{"formula": "gas-phase dissociative ionization e⁻ + NEtMe2 → CH3N(CH2)CH2CH3 + H⁺ + 2 e⁻", "case": "parent molecule: ethyldimethylamine", "xc": "r²SCAN-D4//ωB97X-D3(BJ)", "thermochemical threshold at 0 K [eV]": 17.30}
{"formula": "gas-phase ion-pair formation e⁻ + 1,3-C4H6 → C2H3⁺ + C2H3⁻ + e⁻", "case": "parent molecule: 1,3-butadiene", "xc": "ωB97M-V//ωB97X-D3(BJ)", "remark": "not checked against measurements", "thermochemical threshold at 0 K [eV]": 12.68}
{"formula": "formation of the SF2⁺/O⁻ ion pair in electron collisions with free SOF2 molecules", "xc": "r²SCAN-D4//ωB97X-D3(BJ)", "remark": "not checked against measurements", "thermochemical threshold at 0 K [eV]": 14.05}
{"formula": "the gas-phase dissociative electron attachment e⁻ + InMe2(CF3) → InMe2⁻ + CF3", "xc": "ωB97M-V//ωB97X-D3(BJ)", "remark": "not checked against measurements", "thermochemical threshold at 0 K [eV]": 1.67}
{"formula": "the gas-phase dissociative electron attachment e⁻ + WOCl4(NCMe) → WCl4(NCMe) + O⁻", "case": "NCMe: acetonitrile", "xc": "B2GP-PLYP-D3(BJ)//ωB97X-D3(BJ)", "remark": "not checked against measurements", "thermochemical threshold at 0 K [eV]": 4.73}
{"formula": "gas-phase electron-impact dissociative ionization AlF2 + e⁻ → F⁺ + AlF + 2e⁻", "xc": "CCSD(T)//ωB97X-D3(BJ)", "remark": "not checked against measurements", "thermochemical threshold at 0 K [eV]": 21.86}
{"formula": "the gas-phase dissociative ionization e⁻ + (SiH3)2O → SiH2(OSiH3) + H⁺ + 2 e⁻", "xc": "r²SCAN-D4//ωB97X-D3(BJ)", "remark": "not checked against measurements", "thermochemical threshold at 0 K [eV]": 17.35}
{"formula": "gas-phase dissociative ionization e⁻ + BCl2(NHMe) → BCl(NHMe)⁺ + Cl + 2 e⁻", "xc": "B2GP-PLYP-D3(BJ)//ωB97X-D3(BJ)", "remark": "not checked against measurements", "thermochemical threshold at 0 K [eV]": 11.68}
{"formula": "gas-phase dissociative electron attachment e⁻ + GaCl3(PMe3) → GaCl2(PMe3) + Cl⁻", "xc": "B2GP-PLYP-D3(BJ)//ωB97X-D3(BJ)", "remark": "not checked against measurements", "thermochemical threshold at 0 K [eV]": 1.00}
{"formula": "dissociative ionization of gas-phase POCl3 by electron impact to give PCl3⁺ + O + 2e⁻", "xc": "B2GP-PLYP-D3(BJ)//ωB97X-D3(BJ)", "remark": "not checked against measurements", "thermochemical threshold at 0 K [eV]": 14.88}
{"formula": "gas-phase ion-pair formation e⁻ + CMe2 → CMe⁺ + CH3⁻ + e⁻", "xc": "ωB97M-V//ωB97X-D3(BJ)", "remark": "not checked against measurements; a ground state's spin is unsure", "thermochemical threshold at 0 K [eV]": 11.86}
{"formula": "gas-phase dissociative electron attachment e⁻ + Ta(NtBu)(NH2)2 → Ta(NtBu)(NH2) + NH2⁻", "xc": "PBE0-D3(BJ)//ωB97X-D3(BJ)", "remark": "not checked against measurements", "thermochemical threshold at 0 K [eV]": 3.97}
{"formula": "electron-attachment-induced cleavage of vapor-phase SnH2 into neutral SnH and the atomic hydrogen anion", "xc": "r²SCAN-D4//ωB97X-D3(BJ)", "remark": "not checked against measurements", "thermochemical threshold at 0 K [eV]": 1.84}
{"formula": "gas-phase dissociative ionization e⁻ + NiCl2(NCMe) → NiCl(NCMe) + Cl⁺ + 2 e⁻", "case": "NCMe: acetonitrile", "xc": "B2GP-PLYP-D3(BJ)//ωB97X-D3(BJ)", "remark": "not checked against measurements; the double hybrid and the other functionals disagree", "thermochemical threshold at 0 K [eV]": 15.28}
{"formula": "electron-attachment-induced cleavage of vapor-phase MoSCl3 into neutral MoSCl2 and the atomic chlorine anion", "xc": "r²SCAN-D4//ωB97X-D3(BJ)", "remark": "not checked against measurements", "thermochemical threshold at 0 K [eV]": 0.02}
{"formula": "gas-phase electron-impact dissociative ionization ZnClBr + e⁻ → Cl⁺ + ZnBr + 2e⁻", "xc": "B2GP-PLYP-D3(BJ)//ωB97X-D3(BJ)", "remark": "not checked against measurements", "thermochemical threshold at 0 K [eV]": 17.16}